Simulation summary

PET-OMat-S (machine-learned potential) gives the (110) surface of Mg$_{13}$Mn (space group C2/m) (14.2 Å film) (remark: not the ground state) a surface energy of 0.6 J/m². HSE gives ZnFePO5 (space group P-1) a calculated widest gap near the Fermi level of 3.379 eV, a calculated gap between filled and empty levels of 3.379 eV and a largest spin moment on one atom of 4.101 μB. r²SCAN gives Al$_{2}$TaNbO$_{8}$ (space group P2) a density of 6.282 g/cm³, a mean distance to the nearest neighbour of 1.893 Å, a lattice constant a of 4.532 Å, a lattice constant b of 5.453 Å, a lattice constant c of 4.878 Å and a β of the conventional cell of 91.63 °. GGA-PBEsol gives a neutral vacancy on the Pd sublattice ($\mathrm{V_{Pd}}$) in SrScPd$_{2}$Al (space group I$\bar{4}$m2) (25-atom cell) a density of states within about 0.4 eV of the Fermi level of 0.763 states/eV per atom. LDA gives MgAg$_{2}$GeS$_{4}$ (space group I$\bar{4}$) (remark: doubtful: it includes the strain energy of another functional's geometry) a formation energy of -0.6 eV per atom. MACE-MPA-0 (machine-learned potential) predicts that Nb$_{3}$Co (space group Pm$\bar{3}$n) has a Poisson's ratio (Hill average) of 0.352, a longitudinal speed of sound in a polycrystal of 5.859 km/s, a transverse speed of sound in a polycrystal of 2.802 km/s and an elastic Debye temperature of 370.5 K. r²SCAN predicts that Pb substituting for Li in LiNiSO4F (space group P-1) (1 in 4) has a calculated widest gap near the Fermi level of 1.798 eV and a calculated gap between filled and empty levels of 0.000 eV. PET-OMat-S (machine-learned potential) gives As substituting for Si in Hf2Si (space group I4/mcm) (1 in 8) a substitution energy of -0.3 eV.